crystal; space group; method; occupation n_2p per N atom; occupied N 2p band center relative to the valence band maximum [eV]; occupation n_3p per Cl atom; occupied Cl 3p band center relative to the valence band maximum [eV]
monoclinic C14H10ClNO2; #9; r²SCAN+rVV10; 3.7; -5.30; 5.1; -3.39